With r2SCAN, we obtain for LuYSc2O6 [Pmn2_1, #31] a G of 89 GPa and a Young's modulus (Y) of 230 GPa.